Within r2SCAN meta-GGA, Ti$_{2}$Al (P6$_{3}$/mmc) (on the lattice of Ti2Sn) is found to have an avg. NN distance r$_{NN}$ of 2.759 Å and an average distance from the Al site to its 11 nearest neighbors of 2.933 Å. Within PET-OMAD-S (machine-learned potential), As$_{4}$Te$_{3}$ (R$\bar{3}$m) (remark: without LO-TO splitting) is found to have a highest phonon wavenumber at q = 0 (without LO–TO splitting) of 210 cm-1. Within r2SCAN meta-GGA, Cu2CoSiS4 (Pc) (remark: not the ground state) is found to have a largest on-site spin moment of 2.317 μB. PtPdSi$_{4}$ (P4/mmm) was studied in PET-OMAD-S (machine-learned potential) (remark: without LO-TO splitting), where its highest phonon wavenumber at q = 0 (without LO–TO splitting) equals 352 cm-1. Within GGA-PBEsol, NaAuO$_{2}$ (C2/m) is found to have a computed minimum direct energy gap of 1.594 eV. Pd$_{4}$PtAg$_{4}$ (I4/mmm) (-2% uniaxial strain along [001]) was studied in GGA-PBEsol, where its softest optical mode frequency at q = 0 (negative if unstable) equals 103.7 cm-1. La$_{2}$CuAl$_{3}$ (P3m1) was studied in HSE06 hybrid DFT, where its computed band-gap energy equals 0.00 eV. Within GGA-PBEsol, Sc$_{2}$GaN$_{3}$ (I4/mmm) is found to have a volume per atom of 10.7 Å³ per atom. Within r2SCAN meta-GGA, CsYTeSe (R3m) is found to have a conduction-band effective mass of 0.54 m₀. Within GGA-PBEsol, KCuH2 (C2/m) (+3% uniaxial strain along [001], other dimensions held) is found to have an E$_{strained}$ − E$_{unstrained}$ of 1.629 meV/atom and a uniaxial stress σ (positive in tension) of 1.106 GPa. PdGa$_{2}$S$_{4}$ (C2/m) (on the lattice of FeGa2S4) was studied in rVV10+SOC, where its computed band-gap energy equals 0.00 eV. Within r²SCAN+rVV10, Ba$_{4}$SnSiTe$_{8}$ (Pm) is found to have a hole effective mass (harmonic mean over directions) of 0.325 m₀. SrCaSc4O8 (F-43m) (+0.75% biaxial strain in the (110) plane) was studied in HSE06 hybrid DFT, where its volume per atom equals 13.8 Å³ per atom. HfZrTiTeS$_{5}$ (P1) was studied in optB86b-vdW (remark: doubtful: it includes the strain energy of another functional's geometry), where its heat of formation equals -1.49 eV per atom. ordered BeS$_{0.5}$Se$_{0.5}$ (I$\bar{4}$2d) was studied in GGA-PBEsol (remark: doubtful), where its conduction-band effective mass equals 0.35 m₀. Within PET-MAD-S 1.6+D3(BJ) (machine-learned potential), LiCa2NTe (P4/mmm) is found to have a softest optical mode frequency at q = 0 (negative if unstable) of 112.3 cm-1.